Simulation summary

LAK on r²SCAN geometries gives Zn₂SnO₄ (P₄₁₂₂) with 12.5% of the Zn sites occupied by W (3.1×10²¹ cm⁻³) (periodic array of neutral dopants, site beside 6 O, at the undoped r2SCAN lattice, site symmetry 2, no spin-orbit coupling) (remark: not checked against measurements; the valence band edge is ill-defined) a mean energy of the majority-spin W d level in the conduction band above the valence band edge of 2.47 eV, a bottom of the majority-spin tungsten d band within the conduction band above the valence-band edge of 2.05 eV, an upper band edge of the majority-channel W d states in the conduction band relative to the VBM of 2.78 eV, an electron filling of the spin-majority W d-derived level in the conduction band of 100 % and a percentage of the majority-spin W d level in the conduction band residing on W of 78 %.